First-principles data

r²SCAN run on K₃Ba₆SbAs₂O₃ [C2/m, monoclinic] finished: calculated minimum direct band gap = 0.762 eV
LDA run on TiPt₃S₃Te₄Se [Cm, monoclinic], (100)-plane biaxial strain: +2.4%, cell clamped out of plane finished: density of states N(E) averaged over approximately EF ± 0.4 eV = 0.332 states/eV per atom
LDA run on HfZrO₄ [I4₁/a, tetragonal] finished: V/N = 11 Å³/atom
HSE run on Zr3Se [Cmcm], +4.5% uniaxial strain along [010], other dimensions held finished: density of states N(E) averaged over approximately EF ± 0.2 eV = 0.508 states/eV per atom, strain energy = 25.57 meV atom⁻¹, uniaxial stress σ (positive in tension) = 8.311 GPa
HSE run on GaAl4N5 [I-4], +1% uniaxial strain along [110] finished: calculated minimum direct band gap = 4.917 eV
HSE run on In₂PAs [P3̄m1, trigonal], P3̄m1 ordered phase, 25% dissimilar pairs finished: density of states N(E) averaged over approximately EF ± 0.4 eV = 0.257 states/eV per atom
PBEsol+SOC run on L21 MnCo₂Al finished: net spin moment = 1.0 Bohr magnetons per atom; vs observed: saturation moment per atom = 1 μB
GFN1-xTB (tight binding) run on Nb₈Pd [Fmmm, orthorhombic] (remark: without LO-TO splitting) finished: highest Γ-point phonon frequency = 168 cm-1
LDA run on Lu₄AuCu₂Ga [R3̄m, rhombohedral] finished: density of states N(E) averaged over approximately EF ± 0.2 eV = 0.626 states/eV per atom
MS0 run on Sc2TiIn [P4/mmm] finished: formation energy per atom = -0.2 eV/atom
PET-MAD-S 1.6 (machine-learned potential) run on BaAgIn₆ [P4/mmm, tetragonal] finished: V/N = 28 Å³/atom
r2SCAN+D3(BJ) run on Zr2Se3Te [C2/m], +1.5% uniaxial strain along [010] finished: strain energy = 1.718 meV atom⁻¹, uniaxial stress σ (positive in tension) = 1.411 GPa
SevenNet-0 (machine-learned potential) run on ScPt₂Ga₇ [I4/mmm, tetragonal] (remark: without LO-TO splitting) finished: highest Γ-point phonon frequency = 185 cm-1
LDA run on PbCdSe₂ [P3m1, trigonal] (remark: doubtful: it includes the strain energy of another functional's geometry) finished: formation energy per atom = -0.3 eV/atom
SevenNet-0 (machine-learned potential) run on YNiSi [I4₁md, tetragonal] finished: lowest zone-center optical phonon frequency (negative if imaginary) = 92.57 cm-1
HSE run on Pt2B [P63/mmc] finished: V/N = 13 Å³/atom
HSE run on Ta₂CrOs [P4/mmm, tetragonal] finished: θD from elastic constants = 387.3 K
SevenNet-0 (machine-learned potential) run on Sr₂Bi₂O₇ [C2/m, monoclinic] finished: formation energy per atom = -1.6 eV/atom
LDA run on TaMoN2 [P-6m2] (remark: doubtful: it includes the strain energy of another functional's geometry) finished: formation energy per atom = -1.1 eV/atom
r2SCAN0 run on tetragonal perovskite KNbO₃, [110], [001] shear strain component = +5.4% finished: calculated electronic band gap = 4.5 eV
PET-MAD-S 1.6+D3(BJ) (machine-learned potential) run on SrLiTeF [P4/nmm] finished: second-order elastic constant C44 = 32.43 GPa, Poisson's ratio (Voigt–Reuss–Hill average) = 0.235, polycrystalline longitudinal sound velocity = 4.230 km s⁻¹, transverse wave speed cT in a polycrystalline solid = 2.490 km s⁻¹, θD from elastic constants = 295.1 K
optB88-vdW run on RuAuNi₄Si₆ [Pmm2, orthorhombic] finished: V/N = 13 Å³/atom
LDA run on NbCo₂Ir [Fm3̄m, cubic] finished: V/N = 13 Å³/atom
r²SCAN run on Cs₄BeAs₂ [R3̄m, rhombohedral] finished: hole effective mass (harmonic mean over directions) = 1.294 m₀